When Ba<sub>2</sub>O<sub>5</sub>ScY (Cmc2<sub>1</sub>) is calculated with r2SCAN, the formation energy is -3.37 eV/atom.
When As<sub>2</sub>GaLiNa<sub>2</sub> (Cmce) is calculated with r2SCAN, the formation energy is -0.69 eV/atom.